Simulation summary

1. 4H-SiC [P63mc], -1.2% biaxial strain in the (0001) plane: PBE energy difference ΔE with respect to the unstrained lattice 5.701 meV/atom, mean in-plane normal stress in the tension-positive convention -7.338 GPa
2. β-Ga2Se3 [Cc], -0.5% biaxial strain in the (100) plane: PET-MAD-S 1.6 (machine-learned potential) energy difference ΔE with respect to the unstrained lattice 0.333 meV/atom, mean in-plane normal stress in the tension-positive convention -0.431 GPa